According to DFT (r2SCAN), the (114) surface of HfGaAlGe (I-4m2) has a vacuum work function of 4.30 eV.

At the DFT (r2SCAN) level, the (100) surface of rock-salt MnN (Fm-3m) shows a vacuum work function of 3.75 eV.

At the DFT (r2SCAN) level, the (001) surface of ZrCrSi (P4/nmm) shows a vacuum work function of 2.99 eV.

According to DFT (r2SCAN), the (210) surface of ZrCuGe (Pnma) has a vacuum work function of 4.25 eV.